Computed values

| compound | system | functional | remark | NQCC C_Q for ²H [MHz] | quadrupolar asymmetry |
|---|---|---|---|---|---|
| a-InGaZnO₄ (cooling rate 3 K/ps) | H atom (neighbours In at 1.97 Å (which has 5 O), In at 2.03 Å (6 O); nearest O at 2.55 and 2.55 Å) at an O vacancy holding two H (charge 0; as two H on metals; the missing O was bonded to 3 In and 1 Zn; nearest metals Zn at 1.9 Å, In at 2.2 Å, In at 2.2 Å, In at 2.3 Å and Ga at 3.1 Å) | HSE06 on r²SCAN geometries | such values missed their lab check, which had only other elements; a learned potential made the glass | 0.048 | 0.19 |